First-principles data

Sr4MgFe3O12 (Im-3m) by DFT (r2SCAN) -> shortest Fe–O distance 1.79 Å, shortest Mg–O distance 2.04 Å, shortest Sr–O distance 2.71 Å